Calculated properties

HISS predicts that the (010) surface of Cd3HgSeTe3 (Cm) (9.1 Å film) has a theoretical smallest direct gap of 2.132 eV. GW (G₀W₀@r2SCAN) gives ordered K₀.₅Li₀.₅CuBr₂ (I222) a theoretical smallest direct gap of 4.498 eV. HSEsol predicts that the ordered Cd₀.₂Hg₀.₈S (010) surface (Cm) (thickness t = 4.2 Å) has a theoretical smallest direct gap of 2.188 eV. TASK gives the Ag₃BrI₂ (010) surface (Imm2) (thickness t = 13.5 Å) a theoretical smallest direct gap of 2.729 eV. HSE06+D3 predicts that Cu₂TeBr₆ (R3̄) has a theoretical smallest direct gap of 2.590 eV and a hole effective mass (harmonic mean over directions) of 1.897 mₑ. PBEsol+D3(BJ) gives Al₂Mg₂Se₃Te₂ (P3̄m1) a theoretical smallest direct gap of 2.047 eV. r²SCAN gives the SnAg₂Se₂Te (010) surface (Cmc2₁) (thickness t = 7.5 Å) a theoretical smallest direct gap of 0.952 eV. HISS gives the MgBa₂S₂I₂ (100) surface (I4/mmm) (thickness t = 12.4 Å) a theoretical smallest direct gap of 3.676 eV.